Formula; Case; Functional; Remark; Thermochemical onset at 0 K [eV]
gas-phase dissociative ionization e⁻ + LaCl2(OiPr) → LaCl2 + OiPr⁺ (rearranged) + 2 e⁻; -; r²SCAN-D4//ωB97X-D3(BJ); not checked against measurements; 10.50
gas-phase dissociative electron attachment e⁻ + Si(OMe)3(OPh) → Si(OMe)2(OPh)⁻ + OCH3; -; r²SCAN-D4//ωB97X-D3(BJ); not checked against measurements; 3.29
gas-phase electron-impact dissociative ionization ZrCl + e⁻ → Cl⁺ + Zr + 2e⁻; -; B2GP-PLYP-D3(BJ)//ωB97X-D3(BJ); "not checked against measurements; a ground state's spin is unsure; an atom's spin-orbit lowering may be too small"; 17.51
electron-impact ion-pair formation from gas-phase C6F12O giving rearranged CF3CF2C(O)C(CF3)2⁺ and F⁻; parent molecule: perfluoro(2-methyl-3-pentanone); PBE0-D3(BJ)//ωB97X-D3(BJ); not checked against measurements; 9.25
the gas-phase dissociative electron attachment e⁻ + nBu → CH3CH2CH2CH + H⁻; parent molecule: butyl radical; r²SCAN-D4//ωB97X-D3(BJ); "not checked against measurements; a ground state's spin is unsure"; 3.78
gas-phase dissociative ionization e⁻ + BMe2(NH3) → BMe(NH3) + CH3⁺ + 2 e⁻; -; B2GP-PLYP-D3(BJ)//ωB97X-D3(BJ); not checked against measurements; 13.44
gas-phase dissociative ionization e⁻ + BCl2(OPh) → BCl(OPh) + Cl⁺ + 2 e⁻; -; ωB97M-V//ωB97X-D3(BJ); not checked against measurements; 18.23
gas-phase electron-impact dissociative ionization SrH + e⁻ → H⁺ + Sr + 2e⁻; -; B2GP-PLYP-D3(BJ)//ωB97X-D3(BJ); not checked against measurements; 15.16
the gas-phase dissociative electron attachment e⁻ + SiMe3(NH2) → SiMe3 + NH2⁻; -; CCSD(T)//ωB97X-D3(BJ); not checked against measurements; 3.92
gas-phase ion-pair formation e⁻ + InMe2(nPr) → InMe2⁻ + nPr⁺ (rearranged) + e⁻; -; B2GP-PLYP-D3(BJ)//ωB97X-D3(BJ); not checked against measurements; 8.44
ReO3⁺ + Cl + 2e⁻ channel in electron ionization of gaseous ReO3Cl; -; ωB97M-V//ωB97X-D3(BJ); not checked against measurements; 14.83
gas-phase dissociative electron attachment e⁻ + AlMe3(SMe2) → AlMe2(SMe2) + CH3⁻; -; B2GP-PLYP-D3(BJ)//ωB97X-D3(BJ); not checked against measurements; 3.59
the gas-phase dissociative electron attachment e⁻ + Mo(OMe)4 → Mo(OMe)3⁻ + OCH3; -; B2GP-PLYP-D3(BJ)//ωB97X-D3(BJ); "not checked against measurements; a ground state's spin is unsure"; 2.93
the gas-phase dissociative electron attachment e⁻ + ZnEt(iPr) → ZnEt + iPr⁻; -; PBE0-D3(BJ)//ωB97X-D3(BJ); not checked against measurements; 2.83
gas-phase dissociative electron attachment e⁻ + SiH2(OEt) → SiH2⁻ + OEt; -; B2GP-PLYP-D3(BJ)//ωB97X-D3(BJ); "not checked against measurements; a structure keeps a stray imaginary mode"; 2.78
the gas-phase dissociative ionization e⁻ + Au(PF3) → Au + PF3⁺ + 2 e⁻; -; CCSD(T)//ωB97X-D3(BJ); not checked against measurements; 12.09